First-principles data

ordered Ga0.5Al0.5P in #156, -0.8% axial strain in the [0001] direction by BLYP -> volume per atom 22 Å^3/atom